Calculated properties

Crystal  Space group  System  Theory  Remark  Result
NiCo2W  P4/mmm  +1.2% axial strain in the [001] direction  BLYP  -  ⟨vF⟩ 2.426 10⁵ m/s
MgIrSrBa  R3m  -  PBEsol  doubtful  ⟨vF⟩ 3.277 10⁵ m/s
ruthenium monosilicide  Fm-3m  -  HSE06  doubtful  ⟨vF⟩ 4.335 10⁵ m/s
L12 Pt3Ti  -  -3% axial strain in the [110] direction  PBEsol+D3(BJ)  -  ⟨vF⟩ 2.616 10⁵ m/s; strain energy 17.95 meV per atom; stress along the uniaxial loading direction (positive for tension) -14.11 GPa
ZrPo  P63/mmc  +1.5% axial strain in the [1-100] direction  r2SCAN  doubtful  ⟨vF⟩ 3.472 10⁵ m/s
NiMoV2  P4/mmm  at p = 1.5 GPa  WC  doubtful  ⟨vF⟩ 2.412 10⁵ m/s
Au3Mo  R-3m  -  r2SCAN+rVV10  -  ⟨vF⟩ 5.505 10⁵ m/s
Fe2MnPd  Fm-3m  -  PBEsol  -  ⟨vF⟩ 1.816 10⁵ m/s; maximum site-projected spin moment 2.683 μB
PdTe  F-43m  -  optB88-vdW  doubtful  ⟨vF⟩ 6.653 10⁵ m/s
hcp tantalum  P63/mmc  -  SCAN  doubtful  ⟨vF⟩ 4.712 10⁵ m/s
Au2Ca  P6/mmm  -  HSE12s  doubtful  ⟨vF⟩ 10.42 10⁵ m/s
TiIr  Pm-3m  at 12 GPa  v2-sregTM  doubtful  ⟨vF⟩ 2.967 10⁵ m/s
CuAg  P4/mmm  +1% axial strain in the [100] direction  MN12-SX  doubtful  ⟨vF⟩ 15.06 10⁵ m/s
GaCuPd2  P4/mmm  -1.6% (001) biaxial strain  HSE06  doubtful  ⟨vF⟩ 6.837 10⁵ m/s
Re3Si  Fm-3m  cell parameters taken from Ti3Si  HSE06  doubtful  ⟨vF⟩ 3.932 10⁵ m/s
L12 Pd3Fe  Pm-3m  at p = 2.5 GPa  r2SCAN  doubtful  ⟨vF⟩ 3.770 10⁵ m/s
L12 Cu3Pt  -  +1.5% axial strain in the [110] direction  PBEsol  doubtful  ⟨vF⟩ 5.137 10⁵ m/s
In3Mg  Pm-3m  -  MVS  doubtful  ⟨vF⟩ 13.96 10⁵ m/s
SnPtRhSc  I-4m2  -  WC  -  ⟨vF⟩ 2.820 10⁵ m/s
CuV2  Fmmm  +2.4% equibiaxial strain in (001), other strain components zero  r2SCAN  -  ⟨vF⟩ 3.408 10⁵ m/s; strain energy 16.13 meV per atom; half-trace of the in-plane stress tensor (compression negative) 8.560 GPa
IrRu  P-3m1  -3% (0001) biaxial strain  SCAN  -  ⟨vF⟩ 5.829 10⁵ m/s; strain energy 64.58 meV per atom; half-trace of the in-plane stress tensor (compression negative) -27.75 GPa
SnHf2  I4/mmm  +1.5% (001) biaxial strain  r2SCAN+SOC  -  ⟨vF⟩ 3.356 10⁵ m/s; strain energy 6.528 meV per atom; half-trace of the in-plane stress tensor (compression negative) 3.160 GPa
Ag2NiSn  P3m1  -  r2SCAN  doubtful  ⟨vF⟩ 5.947 10⁵ m/s
ordered Mg0.5Zn0.5In  R-3m  cell parameters taken from AgZnIn2  AM05  doubtful  ⟨vF⟩ 12.07 10⁵ m/s
Ru2MoTi  P4/mmm  +1.6% equibiaxial strain in (100), other strain components zero  PBEsol  -  ⟨vF⟩ 4.219 10⁵ m/s; strain energy 12.78 meV per atom; half-trace of the in-plane stress tensor (compression negative) 9.159 GPa
Tl2AgSb  Amm2  -  HSE06  doubtful  ⟨vF⟩ 9.839 10⁵ m/s
Al2Ca  R-3m  -  PBEsol  doubtful  ⟨vF⟩ 6.542 10⁵ m/s
iridium diselenide  R-3m  -  r2SCAN+D3(BJ)  -  ⟨vF⟩ 3.094 10⁵ m/s
PbSiC2  Pmm2  -  rev-vdW-DF2  doubtful  ⟨vF⟩ 6.995 10⁵ m/s
CdPd3  Pm-3m  cell parameters taken from Pd3In  LAK  doubtful  ⟨vF⟩ 3.219 10⁵ m/s
SnAgSr  P-6m2  -  rMS-RPBEl  doubtful  ⟨vF⟩ 8.032 10⁵ m/s
iodine  I4/mmm  -  HSE06+D3(BJ)  doubtful  ⟨vF⟩ 16.26 10⁵ m/s